hexagonal SrIr₅ intermetallic (P6/mmm, No. 191) was studied in PET-OMat-S (machine-learned potential), where its V/N equals 18.2 Å3/atom.